DFT results

- LaMnSbO6 [P312]: r2SCAN largest atomic moment 2.52 μB, magnetisation 0.00 T, lead of parallel spins over the best other order -3 meV per magnetic atom
- Mn3(PO4)2 [P21/c]: r2SCAN+U (remark: the magnetic order is undecided) largest atomic moment 4.25 μB, magnetisation 0.37 T, lead of parallel spins over the best other order -10 meV per magnetic atom
- Fe5CoGa2 [R3m]: r2SCAN largest atomic moment 2.77 μB, magnetisation 1.70 T, size of the spin polarisation at Fermi level 48 %, lead of parallel spins over the best other order 48 meV per magnetic atom
- RbNiAs [C2/m]: r2SCAN largest atomic moment 0.35 μB, magnetisation 0.00 T, size of the spin polarisation at Fermi level 0.00 %, lead of parallel spins over the best other order -4 meV per magnetic atom